ordered Hf0.5Zr0.5O2 (Cmmm), interstitial Ta atom (Ta(i)), each chemical potential set to the energy per atom of the pure element by rev-vdW-DF2 with HSE06 band edges (remark: a lower state may be missing; an unsure finite-size correction; not checked against measurements) -> formation energy with the Fermi level at midgap -0.35 eV, most stable charge state with the Fermi level at midgap 5 e
zinc indium gallium oxide (ZnInGaO4) (R3m), substitutional Mn impurity at the Zn site (Mn(Zn)), each chemical potential set to the energy per atom of the pure element by r2SCAN with HSE06 band edges (remark: not checked against measurements) -> formation energy with the Fermi level at midgap -1.66 eV, most stable charge state with the Fermi level at midgap 1 e
rutile (TiO2), interstitial Co atom (Co(i)), each chemical potential set to the energy per atom of the pure element by HSE06 (remark: a lower state may be missing; a hybrid suits this metal reservoir poorly; not checked against measurements) -> formation energy with the Fermi level at midgap -1.91 eV, most stable charge state with the Fermi level at midgap 3 e, defect formation energy at the valence band maximum (q = +4) -7.71 eV, defect formation energy at the valence band maximum (q = +3) -7.03 eV, defect formation energy at the valence band maximum (q = +2) -4.93 eV, defect formation energy at the valence band maximum (q = +1) -1.83 eV
alpha-Si3N4, substitutional Ge impurity at the Si site (Ge(Si)), 6c Wyckoff site, 4 N neighbors at an average of 1.74 Å, chemical potentials referenced to the elemental phases (Δμ_i = 0) by r2SCAN with HSE06 band edges (remark: not checked against measurements) -> formation energy with the Fermi level at midgap 2.66 eV, most stable charge state with the Fermi level at midgap 0.00 e
Al2MgO4 spinel, substitutional B impurity at the O site (B(O)), each chemical potential set to the energy per atom of the pure element by r2SCAN with HSE06 band edges (remark: an unsure finite-size correction; not checked against measurements) -> formation energy with the Fermi level at midgap 10.06 eV, most stable charge state with the Fermi level at midgap 3 e
CuAu-ordered Ga0.5Al0.5As, interstitial O atom (O(i)), ordered compound, μ_i set to the pure elements by HSE06 (remark: a lower state may be missing; not checked against measurements) -> formation energy with the Fermi level at midgap -1.35 eV, most stable charge state with the Fermi level at midgap 0.00 e, defect formation energy at the valence band maximum (q = 0) -1.35 eV, defect formation energy at the valence band maximum (q = -2) 1.00 eV
ordered Ga0.125Al0.875N (Cm), substitutional Sb impurity at the Ga site (Sb(Ga)), ordered compound, μ_i set to the pure elements by HSE06 (remark: not checked against measurements) -> formation energy with the Fermi level at midgap 4.37 eV, most stable charge state with the Fermi level at midgap 2 e, defect formation energy at the valence band maximum (q = +2) -0.86 eV, defect formation energy at the valence band maximum (q = 0) 5.54 eV, defect formation energy at the valence band maximum (q = -1) 10.24 eV, defect formation energy at the valence band maximum (q = -2) 15.04 eV
zirconium oxide (ZrO2) (Pca21), substitutional Ni impurity at the Zr site (Ni(Zr)), each chemical potential set to the energy per atom of the pure element by rev-vdW-DF2 with HSE06 band edges (remark: not checked against measurements) -> formation energy with the Fermi level at midgap 8.57 eV, most stable charge state with the Fermi level at midgap -2 e
B-Nb2O5 (C2/c), interstitial Ti atom (Ti(i)), each chemical potential set to the energy per atom of the pure element by HSE06 (remark: a lower state may be missing; a hybrid suits this metal reservoir poorly; not checked against measurements) -> formation energy with the Fermi level at midgap -8.02 eV, most stable charge state with the Fermi level at midgap 4 e, defect formation energy at the valence band maximum (q = +4) -16.37 eV, defect formation energy at the valence band maximum (q = +3) -13.06 eV, defect formation energy at the valence band maximum (q = +2) -9.29 eV